Calculated properties

Formula  Symmetry  Functional  Fermi-level DOS projected onto Ba 5d orbitals (per eV per Ba atom)  Fermi-level DOS projected onto Ga 4s orbitals (per eV per Ga atom)  Fermi-level DOS projected onto Ga 4p orbitals (per eV per Ga atom)
hexagonal Ba3MgGa3  No. 194  r²SCAN  0.49  0.013  0.43